Calculations on Cu migration by the vacancy mechanism in Ni3Si in Pm-3m (on Ni's site, paired with a vacancy of Ni) with PBEsol on r2SCAN geometries (remark: not checked against measurements; an upper bound; activation energies built on it missed their lab check) yield a migration energy for three-dimensional diffusion of 1.11 eV and a highest saddle-point energy for solute jumps, relative to the most stable solute–vacancy pair of 0.82 eV.
Calculations on diffusion of the pair of substitutional Ru and a vacancy on Al sites along the Σ5 (310)[001] symmetric tilt grain boundary in CsCl-type RhAl with r²SCAN (remark: not checked against measurements; not relaxed in its magnetic state) yield an energy barrier to migration along [001] of 0.76 eV.
Calculations on migration of the magnesium interstitial in IrO₂ in P4₂/mnm with PBEsol on r2SCAN geometries (remark: not checked against measurements; a structure wasn't relaxed in its final electronic state; too small to resolve in some methods) yield an activation energy for migration in the [001] direction of 0.05 eV and a migration energy for three-dimensional diffusion of 2.07 eV.
With RPBE on r2SCAN geometries, we obtain for vacancy-mediated platinum diffusion in MoP in P-6m2 (replacing molybdenum, with a molybdenum-site vacancy as its partner) (remark: not checked against measurements; a structure wasn't relaxed in its final electronic state; a saddle isn't fully relaxed; an upper bound; activation energies built on it missed their lab check) a migration energy in the (001) plane of 3.61 eV, an upper bound on the 3D migration barrier of 5.00 eV and a highest saddle-point energy for solute jumps, relative to the most stable solute–vacancy pair of 0.63 eV.
With PBEsol on r2SCAN geometries, we obtain for migration of the cadmium interstitial in Ta₂N in P-31m (remark: not checked against measurements) a migration energy in the (001) plane of 1.23 eV, a migration energy for three-dimensional diffusion of 3.00 eV and a solution energy at the highest saddle point, relative to bulk Cd of 10.04 eV.
With RPBE on r2SCAN geometries, we obtain for vacancy-mediated zirconium diffusion in MoN in Pnma (replacing molybdenum, paired with a molybdenum vacancy, with b < c < a) (remark: not checked against measurements; the perfect host can distort, which makes this less sure; a structure wasn't relaxed in its final electronic state; activation energies built on it missed their lab check) an activation energy for migration in the [010] direction of 3.10 eV, an upper bound on the migration barrier within the (100) plane of 3.14 eV, an upper bound on the 3D migration barrier of 3.14 eV and a highest saddle-point energy for solute jumps, relative to the most stable solute–vacancy pair of 2.49 eV.
Calculations on vacancy-mediated tin diffusion in VN in P-6m2 (replacing nitrogen, with a nitrogen-site vacancy as its partner) with optB86b-vdW on r2SCAN geometries (remark: not checked against measurements; a structure wasn't relaxed in its final electronic state; an upper bound; activation energies built on it missed their lab check) yield a migration energy in the (001) plane of 3.62 eV, an upper bound on the 3D migration barrier of 4.03 eV and a highest saddle-point energy for solute jumps, relative to the most stable solute–vacancy pair of 2.41 eV.
With RPBE, we obtain for diffusion of the interstitial N along the coincidence interface of RuAl(110) with Ti(0001) (matched at 10:18 surface cells, rotated by 5.3°, Ti strained by -2.2% and -4.2%) (remark: the same calculation in r2SCAN missed its lab check; an idealized interface; the defect probably lies lower away from the interface) an energy barrier to migration along [001] of 0.82 eV, an energy barrier to migration along [1-10] of 0.82 eV, a migration barrier along the easiest direction, referenced to bulk of -0.82 eV and a migration barrier in the easiest direction minus the bulk's, plus the segregation energy of -3.13 eV.
Calculations on diffusion of the pair of substitutional Cl and a vacancy on Ni sites along the Σ7 (321)[-111] symmetric tilt grain boundary in CsCl-type NiAl with r²SCAN (remark: not checked against measurements; a path might leave an antisite behind) yield an energy barrier to migration along [-111] of 2.07 eV, an energy barrier to migration along [1-45] of 2.44 eV, a migration barrier along the easiest direction, referenced to bulk of -0.96 eV and a migration barrier in the easiest direction minus the bulk's, plus the segregation energy of -2.87 eV.
With PBEsol on r2SCAN geometries, we obtain for migration of the indium interstitial in W₂C in P-31m (remark: not checked against measurements) a migration energy in the (001) plane of 1.08 eV, a migration energy for three-dimensional diffusion of 2.69 eV and a solution energy at the highest saddle point, relative to bulk In of 8.79 eV.
With HSE, we obtain for migration of the helium interstitial in cubic InP in F-43m (path: the lowest for long-range travel, charge 0) a diffusion barrier of 0.52 eV.
With r²SCAN, we obtain for diffusion of O_i along the (011) twin interface in NiSi (MnP type) (remark: not checked against measurements; some host atoms leave their sites in the lowest form) an energy barrier to migration along [100] of 1.13 eV, an energy barrier to migration along [01-1] of 1.13 eV, a migration barrier along the easiest direction, referenced to bulk of 0.57 eV and a migration barrier in the easiest direction minus the bulk's, plus the segregation energy of 0.09 eV.